Calculated properties

## Ba$_{2}$ZrTiO$_{6}$ (barium zirconium titanium oxide) (space group Fm$\bar{3}$m, cubic), under biaxial strain of +2% in the (001) plane, other dimensions fixed
DFT (r2SCAN) results
lowest optical phonon at the zone centre (negative if imaginary): -135.3 cm⁻¹

## Ge$_{5}$Si (space group Imm2, orthorhombic), +1% biaxial strain parallel to (001)
DFT (r2SCAN) results
lowest optical phonon at the zone centre (negative if imaginary): 83.02 cm⁻¹

## ZrSi3 (space group I4/mmm), on the lattice of ZrGa3
PET-MAD-S 1.6 (machine-learned potential) results
lowest optical phonon at the zone centre (negative if imaginary): -63.45 cm⁻¹

## defect chalcopyrite cadmium selenogallate (space group I$\bar{4}$, tetragonal)
PET-OMat-S (machine-learned potential) results
lowest optical phonon at the zone centre (negative if imaginary): 62.44 cm⁻¹

## MgSnZn$_{2}$O$_{4}$ (magnesium tin zinc oxide) (space group Cm, monoclinic)
MACE-MPA-0 (machine-learned potential) results
lowest optical phonon at the zone centre (negative if imaginary): 46.58 cm⁻¹

## Ga$_{2}$AlAs$_{2}$Sb (space group Imm2, orthorhombic)
DFT (PBEsol) results
lowest optical phonon at the zone centre (negative if imaginary): 59.21 cm⁻¹

## Si$_{5}$Ge$_{3}$ (space group P$\bar{4}$3m, cubic), under 0.5 GPa pressure
DFT (r2SCAN) results
lowest optical phonon at the zone centre (negative if imaginary): 107.9 cm⁻¹

## beta-tin elemental silicon (space group I4$_{1}$/amd, tetragonal), uniaxial strain ε = -2.4% along [110]
DFT (r2SCAN) results
lowest optical phonon at the zone centre (negative if imaginary): 138.7 cm⁻¹

## SnGe (tin germanide) (space group C2/m, monoclinic), under biaxial strain of +4.5% in the (010) plane, other dimensions fixed
PET-OMat-S (machine-learned potential) results
lowest optical phonon at the zone centre (negative if imaginary): 33.37 cm⁻¹

## Co2NiSn (space group F-43m)
MACE-MPA-0 (machine-learned potential) results
lowest optical phonon at the zone centre (negative if imaginary): 114.1 cm⁻¹

## Ti-W-Pt-Cu compound TiWPtCu (space group P4mm, tetragonal)
EAM (force field) results
remark: doubtful: it relaxed to a cell whose proportions differ from the given one's by over 8%
lowest optical phonon at the zone centre (negative if imaginary): 100.3 cm⁻¹

## HgZn$_{3}$S$_{4}$ (mercury zinc sulfide) (space group P$\bar{4}$m2, tetragonal), +2.4% biaxial strain parallel to (001)
DFT (PBEsol) results
lowest optical phonon at the zone centre (negative if imaginary): 35.98 cm⁻¹

## BST 50/50 (space group I4mm, tetragonal), uniaxial strain ε = +4.5% along [100]
DFT (PBEsol) results
lowest optical phonon at the zone centre (negative if imaginary): -226.5 cm⁻¹
mean electronic relative permittivity: 6.567
long-wavelength refractive index (mean over directions): 2.563
measured: Ba0.5Sr0.5TiO3 (alloy, Pm-3m): electronic permittivity 5.48 (298 K, square of refractive index, film deposited at 50% OMR, refractive index squared), refractive index 1.97 (film, at 800 nm)

## TiSiO4 (space group P2), -1.5% uniaxial strain along [001]
rigid-ion Morse (force field) results
lowest optical phonon at the zone centre (negative if imaginary): 31.76 cm⁻¹

## Ga$_{2}$AlP$_{3}$ (gallium aluminum phosphide) (space group P3m1, trigonal), +2.4% biaxial strain parallel to (0001)
MACE-MPA-0+D3(BJ) (machine-learned potential) results
lowest optical phonon at the zone centre (negative if imaginary): 49.69 cm⁻¹

## hafnium germanate (space group P$\bar{4}$m2, tetragonal)
MACE-MPA-0 (machine-learned potential) results
lowest optical phonon at the zone centre (negative if imaginary): 36.61 cm⁻¹

## Si$_{3}$Ge$_{5}$ (space group Pmm2, orthorhombic), under biaxial strain of +1.5% in the (100) plane, other dimensions fixed
PET-OMat-S (machine-learned potential) results
lowest optical phonon at the zone centre (negative if imaginary): 82.37 cm⁻¹

## WO3 (space group P4/nmm)
PW91 results
lowest optical phonon at the zone centre (negative if imaginary): -182.0 cm⁻¹

## AgGaSeTe (space group P4/mmm, tetragonal)
DFT (r2SCAN) results
lowest optical phonon at the zone centre (negative if imaginary): -86.06 cm⁻¹

## LaAsO$_{3}$ (space group P2$_{1}$/m, monoclinic)
DFT (PBE) results
lowest optical phonon at the zone centre (negative if imaginary): 21.56 cm⁻¹

## SnSc$_{2}$Se$_{4}$ (tin scandium selenide) (space group I$\bar{4}$m2, tetragonal)
PET-MAD-S 1.6 (machine-learned potential) results
lowest optical phonon at the zone centre (negative if imaginary): 43.96 cm⁻¹

## TiWO$_{5}$ (titanium tungsten oxide) (space group I4mm, tetragonal)
DFT-LDA results
lowest optical phonon at the zone centre (negative if imaginary): -180.6 cm⁻¹

## CaMg$_{2}$Sb$_{2}$ (calcium magnesium antimonide) (space group P$\bar{3}$m1, trigonal)
DFT (PBE) results
lowest optical phonon at the zone centre (negative if imaginary): 74.77 cm⁻¹

## Sn3SiO8 (space group Immm)
revPBE results
lowest optical phonon at the zone centre (negative if imaginary): 96.08 cm⁻¹